Simulation summary

the reaction Rh(EtCp)(cod)* + O* → Rh(cyclo[C(CHCH3)CHCHCHCH])(cod)* + OH* on Rh(211), cod: 1,5-cyclooctadiene | harmonic transition-state theory on optB88-vdW//rev-vdW-DF2 (remark: the same calculation in rev-vdW-DF2 missed its lab check on barriers; an adsorbate's ring lies on the surface, and has nearly left its metal; the barrier may be far too high, as the path may not begin at the reactant's lowest pose) | log10 of the forward rate constant in s⁻¹ (200 °C, per site at unit coverages): -1.6 | log10 of the forward rate constant in s⁻¹ (300 °C, per site at unit coverages): 0.8 | log10 of the forward rate constant in s⁻¹ (400 °C, per site at unit coverages): 2.5
O₃* → O₂* + O* on EtCp-precovered Ir(111) (1.2 EtCp/nm²), periodic surface cell of 1.61 square nanometres | harmonic transition-state theory on RPBE//rev-vdW-DF2 (remark: an adsorbed state may be short-lived; it may split as it lands; no saddle, as the path falls straight to the products) | log10 of the forward rate constant in s⁻¹ (200 °C): 11.8 | log10 of the forward rate constant in s⁻¹ (300 °C): 11.9 | log10 of the forward rate constant in s⁻¹ (400 °C): 12.0
dissociation of adsorbed CH₃CH(CH₃)OH into adsorbed CH₃C(CH₃)OH and H on Cl-precovered Mo(110) (8.0 Cl atoms per nm²), periodic surface cell of 1.12 square nanometres | harmonic transition-state theory on rev-vdW-DF2 (remark: this method missed its lab check on clean surfaces' barriers; the layer rearranges into a higher form than its reference, and a lower one may exist; the barrier may be too low, as DFT didn't follow the whole path; may be too fast, as any rise to the separated fragments isn't counted) | log10 of the forward rate constant in s⁻¹ (200 °C): -0.2 | log10 of the forward rate constant in s⁻¹ (300 °C): 2.2 | log10 of the forward rate constant in s⁻¹ (400 °C): 3.9 | log10 of the reaction probability per collision from the gas (300 °C, if the layer doesn't block it): -12.0
cleavage of CH₃CH₂OH* into CH₃CH₂O* and H* on the (0001) face of ruthenium predosed with 1.9 chd per square nanometre, 1.59 nm² cell, chd: 1,3-cyclohexadiene | harmonic transition-state theory on RPBE//rev-vdW-DF2 (remark: the reactant is unbound in this method, so this means little) | log10 of the forward rate constant in s⁻¹ (200 °C): 7.6 | log10 of the forward rate constant in s⁻¹ (300 °C): 8.5 | log10 of the forward rate constant in s⁻¹ (400 °C): 9.1